{"compound": "TaAl", "space_group": "R3̄m, No. 166", "method": "DFT (r2SCAN)", "bulk modulus [GPa]": 175}
{"compound": "two-layer TiTe₅", "method": "r2SCAN+rVV10", "normal stiffness [GPa/nm]": 44.3, "shear stiffness [GPa/nm]": 5.12, "gap between the layers' outermost nuclei [Å]": 2.19}